Calculated properties

| formula | space group | method | result |
|---|---|---|---|
| SiSn | P3m1 | PBE | cell length a 4.256 Å; unit-cell edge length c 10.64 Å; crystal density 4.380 g cm⁻³; ⟨d_NN⟩ 2.586 Å; minimum pair distance r_min (H atoms omitted) 2.539 Å |
| Mg2HfSnO6 | R3 | PBEsol | bulk elastic modulus 170 GPa |